Computed values

Q: What does r²SCAN give for a neutral native Y interstitial (Y_i) in rhombohedral yttrium gold oxide YAuO2 in R-3m, #166 (28-atom supercell, referenced to the pure elements)?
A: The formation energy is -1.90 eV.